Simulation summary

SnClF3 (R-3) by r2SCAN with spin–orbit coupling => valence spin splitting 0.00 meV, valence spin splitting coefficient α 0.00 eV Å, conduction spin splitting 0.00 meV, conduction spin splitting coefficient α 0.00 eV Å